| crystal | space group | system | method | result |
|---|---|---|---|---|
| Ca3Rh2H | C2/c | - | r²SCAN | number of electrons in occupied 4d states per Rh atom 8.9; EF-referenced center of mass of the occupied Rh 4d partial DOS -1.87 eV; number of electrons in occupied 1s states per H atom 1.3; EF-referenced center of mass of the occupied H 1s partial DOS -5.72 eV |
| Zr2At3Br3 | P-62m | - | r²SCAN+rVV10 shifted to the HSE06 gap | static index of refraction (electronic only) 2.78; electronic part of the relative permittivity (εel) 7.74; optical birefringence (λ → ∞) 1.368; Δn at 589 nm 1.338; threshold energy for direct absorption of 1 per micrometer 1.26 eV; calculated excess of the optical onset over the energy gap 0.47 eV |
| Bi2 Sn2 Te5 | P-3m1 | 119Sn Mössbauer spectrum | r²SCAN+rVV10 | Sn isomer shift δ (vs. CaSnO3 or SnO2) 3.51 mm/s; quadrupole splitting (QS) at the Sn site -0.02 mm/s; EFG Vzz (Sn) 0.26 ×10²¹ V/m²; Sn-site field-gradient asymmetry parameter 0.00 |
| Ag1 Au2 Ga2 Y1 | P-3m1 | - | r²SCAN | PDOS(EF) of yttrium 4d orbitals per eV per atom of Y 0.88; PDOS(EF) of silver 4d orbitals per eV per atom of Ag 0.073; PDOS(EF) of gold 5d orbitals per eV per atom of Au 0.12; PDOS(EF) of gallium 4s orbitals per eV per atom of Ga 0.044; PDOS(EF) of gallium 4p orbitals per eV per atom of Ga 0.53 |
| Cd3 Cl8 In2 | C2/m | - | r²SCAN with spin–orbit coupling | bandgap (r2SCAN, SOC included) 3.18 eV |
| Na2LiLaI6 | R3 | - | r²SCAN+rVV10 | atomic volume 37.7 Å³ per atom |
| Bi3 Cl5 O10 Te4 | C2/m | - | r²SCAN+rVV10 | C11 84.2 GPa; C12 34.2 GPa; C13 24.3 GPa; C22 125 GPa; C23 19.9 GPa; C33 93.5 GPa |
| Hf3 O1 Zn1 | Cmcm | - | r²SCAN | C11 271 GPa; C12 127 GPa; C13 108 GPa; C22 245 GPa; C23 96.9 GPa; C33 272 GPa |
| Fe1 Na3 O12 S3 | R-3 | - | r²SCAN+U shifted to the HSE06 gap | threshold energy for direct absorption of 1 per micrometer 3.77 eV; calculated excess of the optical onset over the energy gap 0.25 eV; threshold energy for direct absorption of 10 per micrometer 4.06 eV; direct absorption coefficient at 589 nm 0.00 per μm; theoretical maximum power conversion efficiency of a 0.5 μm thick solar cell from direct absorption 0.4 % |
| Cu3PSe4 (copper selenophosphate) | P-43m | - | r²SCAN | plasma frequency ωp 1.98 eV; square root of the mean-square Fermi velocity 3.50 ×10⁵ m/s; bulk resistivity × electron mean free path 48.9 ×10⁻¹⁶ Ω m² |
| Au1 Ba1 Ge2 In1 | I4mm | - | r²SCAN | intensity reflection coefficient at 450 nm 47 %; intensity reflection coefficient at 550 nm 56 %; intensity reflection coefficient at 633 nm 59 %; intensity reflection coefficient at 650 nm 60 % |
| Cr2 Li3 Te6 U1 | C2/m | - | r²SCAN+rVV10 | μ_Cr 3.39 Bohr magnetons; μ_U 2.48 Bohr magnetons |